First-principles data

We ran r²SCAN on the (V_Ga–Al_Ga) defect complex in InGaZnO4 (P2/m, no. 10) (Ga and Zn ordered in rows, charge -3, atom: Al with 5 O at 1.73 to 2.14 Å, part of the defect) and found that its ground-state partial charge on aluminum from Bader analysis is 2.49 e.